Computed values

* GaN, fluorine–hydrogen complex (F<sub>i</sub>–H<sub>i</sub>), charge 0, atom: N with 1 H at 1.01 Å, 3 Ga at 1.89 to 1.97 Å and 1 F at 2.31 Å, 1.0 Å from the defect: r²SCAN ground-state Bader charge of N -1.44 e, Δq<sub>Bader</sub>(N) relative to the pristine bulk 0.17 e